Simulation summary

Task: estimate the r2SCAN+rVV10 result for vacancy-compensated Sc-doped Pca2₁ ZrO2, Sc on 18.8% of cation sites and vacancies on 4.69% of O sites (σ = 0, single SQS configuration, Zr26Sc6O61) (remark: a more distorted form of the stress-free polar phase is lower).
Answer: volume per cation site 33.62 Å³ and d_polar, anion average, referenced to fluorite sites 0.216 Å

Task: estimate the r2SCAN-D4//ωB97X-D3(BJ) result for the gas-phase abstraction Pt(CH3)2(cod) + CH3 → Pt(cyclo[CH2CH2CHCHCH2CHCHCH])(CH3)2 + CH4 (cod: 1,5-cyclooctadiene) (remark: the same calculation in ωB97M-V missed its lab check on activation energies).
Answer: activation enthalpy at 298 K relative to the separated reactants on the doublet surface 15.1 kJ mol⁻¹

Task: estimate the r2SCAN+rVV10 result for a Se atom (bonded to Si and 2 Ni of the surface) of reacted H2Se (split into Se (on Ni and Si) and 2 × H (on Si)) on bare NiSi(010), in the setting Pnma, whose b is the shortest axis (coverage 0.89 per nm²) (remark: the thin slab distorts; the surface is metastable, as it has a lower form; other products may be lower).
Answer: d(Se–Si_surf) 2.35 Å, minimum Se–Ni bond distance to the substrate 2.37 Å, longest adsorbate–surface Se–Ni bond 2.45 Å and vertical distance above the highest heavy atom of the adsorbate-free surface 1.7 Å

Task: estimate the a mean-field microkinetic model on r2SCAN+rVV10//rev-vdW-DF2 (worse than guessing on published processes) result for thermal ALD of CoSi2 on Si-terminated CoSi2(111) from Co(iPr-amd)2, then Si3H8 (doses: 10 Pa for 2 s then 100 Pa for 10 s, with 5 s purges, iPr-amd: N,N'-diisopropylacetamidinate) (remark: this model missed its lab check; growth from the precursor alone may be false; the precursor already loosens a ligand as it lands; the model has no sink for the precursor's carbon, so any that stays limits growth; the precursor may be bound too weakly, as this method favours another spin; saturation is unsure, as dense layers rebuild the surface; no growth of CoSi2, with solid C favoured; that may be false, as this functional puts deposition too far uphill).
Answer: net Co atom uptake per ALD cycle at 100 °C 0.00 atoms/nm² and net Si atom uptake per ALD cycle at 100 °C 0.00 atoms/nm²

Q: What does r2SCAN give for H interstitial migration in niobium trialuminide in I4/mmm, #139 (remark: not checked against measurements)?
A: The activation energy for migration in the (001) plane neglecting zero-point energy is 0.52 eV and the Em in the (001) plane (incl. ZPE) is 0.53 eV.

Q: What does ωB97X-D3(BJ) give for gaseous SnMeI⁻ (doublet, anion of: iodo(methyl)tin)?
A: The Hirshfeld charge q(Sn) is -0.24 e, the Hirshfeld charge of the methyl ligand is -0.31 e, the Hirshfeld charge q(I) is -0.45 e, the Hirshfeld spin density on Sn is 0.87, the methyl Hirshfeld spin population is 0.07 and the Hirshfeld spin density on I is 0.07.

Task: estimate the CCSD(T)//PBE0-D3(BJ) result for the gas-phase reaction InMe2(NCO) → InMe2 + NCO (remark: not checked against measurements).
Answer: bond dissociation energy at 298 K (as an enthalpy) 407.3 kJ mol⁻¹

Q: What does rev-vdW-DF2 give for an ordered monolayer of the aminosilane C16H37NSi (O-H* + R-SiMe2(NMe2) → O-SiMe2R* + HNMe2, R = dodecyl) on α-quartz SiO2(0001) with 9.7 geminal silanols per nm² (3.25 molecules per nm², 2 per cell) (remark: this kind of calculation missed its lab check; such changes were mostly too negative)?
A: The Φ_coated − Φ_uncoated (step in E_vac at zero band bending) is -1.35 eV.

Q: What does harmonic transition-state theory on rev-vdW-DF2 give for the reaction cyclo[CCHCHCHCH]* → CHCHCHCHC* on Ru/Si-terminated CsCl-type RuSi(110) (remark: this method missed its lab check on barriers; the surface itself rearranges)?
A: The log10 of the reverse rate constant in s⁻¹ at 300 °C is 3.7.

Task: estimate the RPBE//r2SCAN+rVV10 result for the reaction Si-H* + Ir(acac)3 → Si-Ir(acac)2* + Hacac (ligand exchange on a hydrogen-ended surface) on dimerized Si(100)-(2×1), θ(H) = 1 ML, one H on every dimer atom (1.18 nm² supercell) (remark: not checked against measurements; crowded by its periodic images).
Answer: transition-state energy relative to the adsorbed state 2.45 eV, reverse activation barrier measured from the adsorbed final state 0.92 eV and energetic span of the reaction path, desorption included (largest rise from any state to a later one) 3.04 eV

Q: What does ωB97M-V//r2SCAN+rVV10 give for AlMe2Cl adsorbed on GaN(0001), with three F for every four top Ga atoms (coverage 0.95 per nm², intact) (remark: not checked against measurements; the slab has an unscreened polarization field; counts from the monomer, though the vapour can be largely dimers; at best metastable, as a reacted form is lower in r2SCAN+rVV10; a bond of the surface opens)?
A: The E_slab+ads − E_slab − E_ads,free is -3.18 eV.

Task: estimate the LAK on r2SCAN geometries result for an In atom (neighbours O at 2.09, 2.09, 2.12, 2.21 and 2.30 Å; nearest metal Ga at 3.11 Å; 4.92 Å from the defect) at an O vacancy (charge +1; the missing O was bonded to 3 Ga and 1 Zn; nearest metals Ga at 1.7 Å, Ga at 2.0 Å, Ga at 2.4 Å, Zn at 2.6 Å and Ga at 3.6 Å) in amorphous In-Ga-Zn oxide (In:Ga:Zn = 1:4:1) (remark: not checked against measurements; a learned potential made the glass; the isotropic part lacks core polarization; this form is never the stable one in HSE06).
Answer: ¹¹⁵In hyperfine tensor average (Axx + Ayy + Azz)/3 121 MHz, smallest-magnitude principal value of the ¹¹⁵In hyperfine tensor 118 MHz, A_mid(¹¹⁵In) (hyperfine principal value of intermediate magnitude) 119 MHz and ¹¹⁵In hyperfine coupling tensor principal component (largest in magnitude) 126 MHz